Formula & Space group & System & Method & Remark & Result \\
\hline
cubic AlP (aluminum phosphide) & No. 216 & O_P at the (111) intrinsic stacking fault, charge +1 & PBEsol on rescaled r2SCAN geometries (VASP) & not checked against measurements; uncertain by about 0.005 eV from the potential step across the fault & dopant segregation energy at the site closest to the fault plane, taken from the side of the polar fault with the lower dopant energy, negative values meaning segregation is favored 0.011 eV; minimum segregation energy over sites near the planar fault, for the side of the polar fault on which the defect has the lower energy, negative if bound to the fault -0.032 eV \\
cubic Au (gold) & No. 225 & Al replacing Au at the coherent twin interface with (111) twin plane & PBEsol on rescaled r2SCAN geometries (VASP) & not checked against measurements & segregation energy at the site closest to the fault plane (negative = bound) -0.025 eV \\
Ir in place of one Al atom 2.9 Å below the Al-terminated NiAl(100) surface & - & - & RPBE on rescaled rev-vdW-DF2 geometries & the same calculation in rev-vdW-DF2 missed its lab check on pure metals & segregation energy relative to the equivalent site 5.7 Å below the surface (negative if this site is favored) -0.69 eV \\
hexagonal SiC (silicon carbide) & No. 186 & interstitial sodium atom at a (0001) fault with stacking sequence (4,1), 4H polytype, Zhdanov numbers counted towards the Si face, charge +1 & HSE06 on r2SCAN geometries (VASP) & not checked against measurements; uncertain by about 0.005 eV from the potential step across the fault & segregation energy at the lowest site near the fault centre, negative if bound, from the lower-energy side of the polar fault 0.121 eV \\
Sc_Rh in the outermost atomic layer of Rh(110) & - & - & BEEF-vdW on rescaled rev-vdW-DF2 geometries & the same calculation in rev-vdW-DF2 missed its lab check on pure metals; reference state: run without spin, though it may be magnetic & segregation energy relative to the equivalent site 5.2 Å below the surface (negative if this site is favored) -0.61 eV \\
cubic Pt (platinum) & No. 225 & Pt-site Nb at the energy barrier top for 1/6[11$\bar{2}$] shear on (111) & RPBE on r2SCAN geometries & not checked against measurements & segregation energy at the site closest to the fault plane (negative = bound) -0.055 eV; ΔE$_{seg}$ (most favorable site near the fault, negative = segregation favored) -0.079 eV \\
cubic Nb (niobium) & No. 229 & He interstitial at the (112) coherent twin boundary, after sliding sideways from the ideal structure & RPBE on r2SCAN geometries & not checked against measurements; may not be converged with the cell's size & segregation energy on the site near the fault that is lowest in r2SCAN but not in this method, negative if bound 0.064 eV \\
Ti & P63/mmc & Pb on Ti's site at the I2 stacking fault on (0001) & RPBE on r2SCAN geometries & not checked against measurements & segregation energy at the site closest to the fault plane (negative = bound) -0.466 eV \\
Si/Ti-terminated Ti$_5$Si$_3$(0001) with one Si atom 2.6 Å below the surface replaced by W & - & - & r2SCAN+rVV10 on rescaled rev-vdW-DF2 geometries & the same calculation in rev-vdW-DF2 missed its lab check on pure metals; the slab may have a lower magnetic state; reference state: run without spin, though it may be magnetic & segregation energy relative to the equivalent site 5.1 Å below the surface (negative if this site is favored) -0.36 eV \\